r2SCAN gives an O atom (bonded to 2 In and 2 Zn; 3.42 Å from the defect) at interstitial H (charge -1; as a hydroxyl; nearest metals Zn at 2.4 Å, Ga at 2.5 Å, In at 2.5 Å, In at 2.8 Å and Ga at 3.2 Å) in low-density a-InGaZnO4 (ρ = 5.53 g/cm³) (remark: such values missed their lab check; a learned potential made the glass; metals trap two of the electrons, and in HSE06 such forms are almost never as stable as charge +1; includes a lasting rearrangement of the glass; the sign means little, as η is near 1) a nuclear quadrupole coupling constant C_Q of ¹⁷O of -2.94 MHz and a η (EFG) of 0.96.
r2SCAN gives an O atom (bonded to 1 Ga and 2 Zn; to 1 Ga and 3 Zn without the defect; 2.23 Å from the defect) at interstitial H (charge +1; as a hydroxyl; nearest metals Zn at 2.4 Å, Zn at 2.5 Å, In at 2.6 Å, Zn at 2.7 Å and Zn at 3.0 Å) in amorphous In-Ga-Zn oxide (In:Ga:Zn = 1:3:2) (remark: such values missed their lab check; a learned potential made the glass) a nuclear quadrupole coupling constant C_Q of ¹⁷O of 2.64 MHz and a η (EFG) of 0.77.
r2SCAN predicts that an O atom (bonded to 1 In, 1 Ga and 1 Zn; 1.60 Å from the defect) at interstitial H (charge +1; as a hydroxyl; nearest metals Zn at 2.2 Å, Ga at 2.4 Å, Zn at 2.4 Å, In at 2.6 Å and In at 2.8 Å) in amorphous indium gallium zinc oxide with an atomic ratio of In:Ga:Zn = 2:1:1 (remark: such values missed their lab check; a learned potential made the glass) has a nuclear quadrupole coupling constant C_Q of ¹⁷O of 3.35 MHz and a η (EFG) of 0.76.
LAK on r2SCAN geometries predicts that an O atom (bonded to 2 In, 1 Ga and 1 Zn; 2.80 Å from the defect) at an O vacancy (charge 0; the missing O was bonded to 2 In and 1 Zn; nearest metals In at 1.4 Å, In at 2.1 Å, Zn at 2.2 Å, In at 3.2 Å and Zn at 3.3 Å) in amorphous indium gallium zinc oxide with an atomic ratio of In:Ga:Zn = 5:1:3 (remark: such values missed their lab check; a learned potential made the glass) has a nuclear quadrupole coupling constant C_Q of ¹⁷O of -1.72 MHz.
HSE06 on r2SCAN geometries gives an O atom (bonded to 1 In and 2 Zn; 2.70 Å from the defect) at interstitial H (charge -1; as H on metal; nearest metals Zn at 1.6 Å, Zn at 1.8 Å, In at 2.6 Å, In at 2.8 Å and Zn at 3.2 Å) in amorphous In-Zn oxide (In:Zn = 1:1) (remark: such values missed their lab check; a learned potential made the glass; usually not the lowest form at this charge; includes a lasting rearrangement of the glass) a nuclear quadrupole coupling constant C_Q of ¹⁷O of 4.21 MHz.
HSE06 on r2SCAN geometries gives an O atom (bonded to 3 Ga; 3.08 Å from the defect) at an O vacancy holding one H (charge -1; as H on metal; the missing O was bonded to 2 Ga and 2 Zn; nearest metals Ga at 1.4 Å, Ga at 1.7 Å, Ga at 2.1 Å, Ga at 3.0 Å and Ga at 3.6 Å) in amorphous gallium-zinc oxide (5:1 Ga:Zn) (remark: such values missed their lab check; a learned potential made the glass; metals trap two of the electrons, and in HSE06 such forms are almost never as stable as charge +1) a nuclear quadrupole coupling constant C_Q of ¹⁷O of 5.50 MHz.